crystal  symmetry  case  method  remark  result
aqueous-phase acid hydrolysis by H3O⁺ of the Si–O linkage in titanium silicate modeled as the cluster Si(OH)3-OTi(OH)3  -  associative pathway, 3 additional explicit waters, etchant concentration 1 mol/L  r2SCAN-D4/SMD//B3LYP-D4  this method missed its lab check; the metal has fewer neighbors than in many solids, so may react far more easily than its film; the metal may hold too few waters; forms with a further bridge, which can be much lower, were left out  largest free energy barrier at 25 °C measured from the reactants or any preceding minimum 47.5 kJ mol⁻¹; log10(k_Eyring/s⁻¹) per bond at 25 °C with 1 mol/L etchant 4.5
reaction Ti(CH3)Cl3* → Ti(CH2)Cl3* + H* on Al-terminated γ-TiAl(110) precovered with 3.7 CH3CH(CH2)CH3 per nm²  -  surface cell area 1.37 nm²  harmonic transition-state theory on optB88-vdW//rev-vdW-DF2  the same calculation in rev-vdW-DF2 missed its lab check on clean surfaces' barriers; the barrier may be too high, as the path starts above the reactants' lowest state; the surface itself rearranges; the layer rearranges into a higher form than its reference, and a lower one may exist; may include a further rebuilding of the surface; any barrier to entering the layer is left out; may be too fast, as any rise to the separated fragments isn't counted  common logarithm of the reaction probability per surface collision from the gas phase at 300 °C, layer blocking not included -5.6
GaAlAs2 in the P-4m2 structure with 6.25% substitution of Ga by Zn (6.8×10²⁰ cm⁻³)  -  periodically doped ordered alloy, neutral impurities, r2SCAN cell parameters from before doping, excluding SOC  LAK on r2SCAN geometries  the same calculation in HSE06 missed its lab check  rigid-band blue shift of the absorption edge of the undoped host at the same hole density 0.220 eV; optical mass m_opt of the pristine host in the rigid-band approximation (RBA) at equivalent hole doping 0.498 m_0; rigid-band unscreened plasma energy of the pristine host at equal hole density 1.38 eV
β-Si3N4  -  Ge–B defect pair (GeSi–BSi), charge 0, spin 1/2, about Cs symmetry, nucleus: Si with 4 N at 1.73 to 1.76 Å, 3.22 Å from the atom with the most spin, mean of 2 alike  PBEsol on HSE06 geometries  -  site spin magnetisation (Voronoi-cell integration) 0.002 electrons
single Zn adatom on Cl-terminated Si(111) (one Cl per surface Si atom)  -  -  transition-state theory on PBEsol  the same calculation in r2SCAN+rVV10 missed its lab check on barriers; a barrier under about 0.01 eV isn't resolved; the prefactor is assumed, and may be tenfold off; only a scale, as the barrier is under 3 kT  rate constant k_hop(25 °C) per path, easiest direction 4.7e+12 s⁻¹; rate constant k_hop(100 °C) per path, easiest direction 6.3e+12 s⁻¹; rate constant k_hop(250 °C) per path, easiest direction 9.3e+12 s⁻¹; rate constant k_hop(400 °C) per path, easiest direction 1.2e+13 s⁻¹
alpha-AlF3 (01-12), 5-fold coordinated site  -  ligand transfer F* + Zn(C2H5)2 → C2H5* + ZnF(C2H5), which hands C2H5 to a top Al atom (originally bonded to 5 F), 1.92 nm² surface cell  ωB97M-V//r2SCAN+rVV10  not checked against measurements; the product has a lower form  energy of reaction between the separated reactants and the separated products 1.69 eV; desorption energy of the volatile product 2.41 eV
ferroelectric LiTaO3  R3c  interstitial Pt  HSE06  a lower state may be missing; spin-orbit coupling matters here, and is left out; less sure for a partly filled d or f shell; the host's gap is unsure; the guest may have taken a host atom's site; this method missed its lab check  ε(+4/+2) − Ev 3.18 eV; Ec − ε(+4/+2) 2.25 eV; ε(+2/0) − Ev 3.42 eV; Ec − ε(+2/0) 2.01 eV
bare Si0.75Ge0.25(001)-2×1 surface, epitaxially strained to silicon (−1.0%)  -  reaction Ga (adatom) + Si (top layer) → Ga (top layer) + Si (adatom) (an adatom's exchange into the top layer), 2.36 nm² surface cell  RPBE//r2SCAN+rVV10  not checked against measurements; a bare dimer is flat rather than buckled in some state; one random arrangement of the alloy  reaction energy (negative = exothermic) 0.69 eV